First-principles data

r²SCAN predicts that F-43m SiGe containing 3.7×10²⁰ cm⁻³ of Bi_Ge defects (1.56% of Ge sites) (chemically ordered alloy, ordered neutral dopants, lattice constants fixed at pristine r2SCAN values, dopant site symmetry -43m) (remark: not checked against measurements) has an average distance from Bi to its nearest neighbors of 2.635 angstrom, a Bi off-center displacement of 0.00 angstrom and an average bond length of the replaced host atom before doping of 2.402 angstrom. r²SCAN predicts that Bi-doped 4H-SiC (P6₃mc, 1.0×10²¹ cm⁻³, 2.08% of Si sites substituted) (periodic array of neutral dopants, site beside 4 C (quasi-cubic), at the undoped r2SCAN lattice, site symmetry 3m) (remark: not checked against measurements; another form is close in energy, and other methods may prefer it) has an average distance from Bi to its nearest neighbors of 2.194 angstrom, a smallest interatomic separation between Bi and its nearest neighbors (NN) of 2.191 angstrom, a max. Bi NN distance of 2.202 angstrom, a Bi off-center displacement of 0.02 angstrom, a total spin moment per impurity of 0.23 μ_B and an average bond length of the replaced host atom before doping of 1.885 angstrom. r²SCAN gives 7.6×10²⁰ cm⁻³ Bi-doped SiC (polytype 3C, F-43m, Si-site dopant fraction 1.56%) (periodic impurity array (q = 0), undoped r2SCAN latt. params., site sym. -43m) (remark: not checked against measurements) an average distance from Bi to its nearest neighbors of 2.134 angstrom, a Bi off-center displacement of 0.00 angstrom and an average bond length of the replaced host atom before doping of 1.887 angstrom.